DFT results

When the Zr3As(010) surface [Cmcm] is calculated with r²SCAN, the surface energy γ is 1.81 J m-2. When the copper(II) selenide(110) surface [Cmcm] is calculated with r²SCAN, the surface energy γ is 0.35 J m-2. We ran r²SCAN on the WRu2Ir(110) surface [P4/mmm] and found that its surface energy γ is 3.24 J m-2. We ran r²SCAN on the Mg9Al2P8(110) surface [Cc] and found that its surface energy γ is 0.72 J m-2.